Computed values

- MgSc2O4 [Pnma]: DD-r2SCANH calculated bandgap 6.64 eV
- Pb2WO5 [C2/m]: a fit to the RPA's screening (on r2SCAN's bands) inverse screening radius 1.27 Å⁻¹
- ordered MgSe<sub>0.75</sub>S<sub>0.25</sub> [R3m]: TASK calculated bandgap 5.04 eV
- Al<sub>2</sub>Au<sub>5</sub>Cd [Immm], (100) slab: r2SCAN meta-GGA γ<sub>surf</sub> 0.84 J m⁻²
- Cd<sub>2</sub>HgMgS<sub>4</sub> [I-42m]: r2SCAN meta-GGA B<sub>0</sub> 60 GPa
- La6WO12 [R-3]: HSE06 hybrid DFT volume 15.9 Å³/atom
- Na<sub>2</sub>Nb<sub>4</sub>O<sub>11</sub> [R3c]: r2SCANh static ε<sub>r</sub> 83.5
- LiNi2Al8 [P21/c]: r2SCAN meta-GGA volume 14.7 Å³/atom